Calculated properties

Q: What does r²SCAN+rVV10 give for Hf₀.₅Zr₀.₅O₂ with the monoclinic P21/c structure, Lu acceptors on 6.25% of the cation sublattice, O-site vacancies (1.56%) providing charge compensation (film constrained in plane to the (111) net of the polar phase, biaxially strained by 0%, own lowest-energy orientation, alloy modeled by one Hf₁₅Zr₁₅Lu₂O₆₃ SQS) (remark: the monoclinic phase is strongly distorted)?
A: The effective coordination number of Lu is 6.1, the average length of bonds to Lu is 2.220 Å, the effective coordination number of Hf is 6.2, the average length of bonds to Hf is 2.113 Å, the effective coordination number of Zr is 6.2 and the average length of bonds to Zr is 2.132 Å.

Q: What does PBEsol give for aluminum nitride (P6₃mc) (wurtzite-type, equal biaxial tensile strain parallel to (112̄0), out-of-plane lattice parameter optimized)?
A: The true stress averaged over the two in-plane directions at ε_biax = 0.8% is 3.18 GPa, the true stress averaged over the two in-plane directions at ε_biax = 2% is 7.91 GPa, the true stress averaged over the two in-plane directions at ε_biax = 4% is 15.5 GPa, the true stress averaged over the two in-plane directions at ε_biax = 6% is 22.3 GPa, the true stress averaged over the two in-plane directions at ε_biax = 8% is 28.1 GPa and the true stress averaged over the two in-plane directions at ε_biax = 10% is 33.0 GPa.

Task: estimate the HSE06 ΔSCF on r²SCAN geometries result for Hf on In's site next to interstitial O in InGaZnO4 (P2/m) (Ga and Zn ordered in rows, charge -1, on the O site with 1 Zn at 1.98 Å and 3 In at 2.15 to 2.17 Å and the In site with 6 O at 2.15 to 2.21 Å, atom: Hf with 7 O at 2.04 to 2.26 Å, part of the defect) (remark: such values missed their lab check, which had only other elements; the frozen core may make Hf's shifts 10 to 20% too large).
Answer: Hf 4f XPS chemical shift vs. Hf on the Ga site (q = +1) -0.77 eV

Q: What does r2SCAN give for an O atom (bonded to 3 In; 3.89 Å from the defect) at interstitial H (charge -1; as H on metal; nearest metals In at 1.8 Å, In at 2.0 Å, In at 3.1 Å, In at 3.4 Å and In at 3.4 Å) in non-crystalline In₂O₃ (remark: such values missed their lab check; a learned potential made the glass; usually not the lowest form at this charge; includes a lasting rearrangement of the glass)?
A: The ¹⁷O C_Q is 4.56 MHz and the electric field gradient asymmetry parameter is 0.32.

Task: estimate the ωB97X-D3(BJ) result for gaseous Pt(PMe3)⁺ (doublet, cation of: (trimethylphosphine)platinum).
Answer: Pt partial atomic charge (Hirshfeld) 0.37 e, Hirshfeld charge on the trimethylphosphine ligand 0.63 e, Hirshfeld spin density on Pt 0.89 and net spin population on the trimethylphosphane ligand from Hirshfeld partitioning 0.11

Q: What does rev-vdW-DF2 give for gaseous In(C14H26N3)(Me)2 (C14H26N3 has SMILES CC(C)(C)NCc1ccc(CNC(C)(C)C)[n-]1) (from the crystal with space group P-1, 2 formula units per primitive cell, hypothetical packing copied from the Al analogue)?
A: The total dipole moment μ_tot is 2.57 D, the mean r(In–N) is 2.401 Å and the mean r(In–C) is 2.177 Å.

Task: estimate the ωB97M-V/C-PCM//B3LYP-D4 result for Si–Si scission by F⁻(aq) at SiHF-Si in a Si(100) cluster model (edge site, H-terminated Si10 cage) (3 extra explicit H2O, [etchant] = 1 M, associative pathway) (remark: this method missed its lab check; the change with temperature is unreliable; B3LYP-D4 and ωB97M-V disagree, so the saddle may be misplaced).
Answer: log₁₀(k_TST/s⁻¹) per bond (80 °C, [etchant] = 1 M) 5.1

Task: estimate the r²SCAN with semicore states result for a Zn atom (bonded to 5 O at 2.01 to 2.19 Å) in amorphous indium gallium zinc oxide with an atomic ratio of In:Ga:Zn = 5:1:6 (defect-free, melt-quenched sample 2) (remark: such values missed their lab check; a learned potential made the glass).
Answer: ⁶⁷Zn quadrupolar coupling constant C_Q 10.7 MHz

Q: What does RPBE//rev-vdW-DF2 give for AlCl₃F* → AlCl₂F* + Cl* on the Al-terminated Al₃Ti(110) surface (remark: the top lies below the separated reactants or products)?
A: The forward barrier E_a,fwd, referenced to the adsorbed reactant is -0.01 eV.

Q: What does HSE06 give for an N dangling bond (backed by three Ga) with added H near the interface of SiO2 on GaN(1-100) (d_int = 0.9 Å (in GaN, from interface #2)) (remark: one site in one model; shallow levels aren't counted; a lower structure may be missing)?
A: The lowest-energy charge state over the entire GaN bandgap is 0.00 e.

Task: estimate the r²SCAN+rVV10 result for the reaction Si-H* + HfCl4 → Si-Cl* + HfHCl3 (ligand's swap with surface hydrogen) on dimerized Si(100)-(2×1), θ(H) = 1 ML, one H on every dimer atom (1.18 nm² slab cell) (remark: not checked against measurements).
Answer: barrier height referenced to the adsorbed state 1.15 eV, E_TS − E(separated reactants) 0.71 eV, backward barrier from the adsorbed products 0.20 eV and E_a,overall incl. desorption (largest energy increase from any state to a later one) 1.65 eV

Task: estimate the HSE06 result for wurtzite Al₀.₆₇Sc₀.₃₃N with 2.08% Ti on the cation sublattice and 2.08% C on the anion sublattice (σ = 0, single SQS configuration, Al₃₁Sc₁₆TiCN₄₇) (remark: the same calculation in r2SCAN+rVV10 missed its lab check).
Answer: piezoelectric coupling coefficient k_t^2 22.6 %

Task: estimate the r²SCAN + T-matrix and Boltzmann transport result for rhenium incorporated on the gallium sublattice in gallium arsenide (neutral point defects, number density 1·10²⁰ cm⁻³) (remark: this method missed its lab check).
Answer: lattice thermal conductivity suppression (1 − κ_L/κ_L,0) at 300 K 30 % and extra thermal resistivity at T = 300 K 9.9 m K/kW

Q: What does rev-vdW-DF2 give for an ordered monolayer of the phosphonic acid C6H7O3P (R-PO(OH)2 → RPO3* + H2, R = phenyl) on adsorbate-free W(110) surface (4.72 × 10¹⁴ molecules/cm², 2 per cell) (remark: not checked against measurements)?
A: The reaction energy per molecule relative to the uncoated surface and gas-phase molecules (negative = favorable) is -3.75 eV, the reaction energy per unit area relative to the uncoated surface and gas-phase molecules (negative = favorable) is -17.7 eV/nm² and the Φ_bare is 5.07 eV.

Q: What does rev-vdW-DF2 on r²SCAN+rVV10 geometries give for the reaction Si-Si + H2O → Si-OH + H-Si of one molecule with one Si-Si bond in amorphous Si₄₄O₆₆ (SiOₓ, x = 1.5) (lowest obtained in a survey of bonds of the same type) (remark: barely checked against measurements; the glass is a bond-switching model; probably about 0.2 eV too low, to judge by coupled cluster on molecules)?
A: The transition-state energy relative to the gas-phase molecule and pristine glass is 1.02 eV.

Task: estimate the r2SCAN result for β-Ga₂O₃ (space group C2/m) doped with 3.2×10²¹ cm⁻³ Zr (8.33% substitution on the Ga sublattice) (periodic array of neutral dopants, site beside 6 O, at the undoped r2SCAN lattice) (remark: not checked against measurements).
Answer: average linear lattice strain if the cell were allowed to relax 1.481 %, lattice strain along a if the cell were freed 1.750 %, lattice strain along b if the cell were freed 1.739 %, lattice strain normal to a and b if the cell were freed 0.953 %, dopant-induced linear strain normalized to dopant density 4.67 Å³ and calculated band gap change due to dopant-induced lattice strain alone -0.353 eV